Simulation summary

| compound | case | theory | ΔE (vs. R3m phase) [meV per atom] |
|---|---|---|---|
| 4H-SiC | input structure in space group P63mc | DFT (PBEsol) | -0.45 |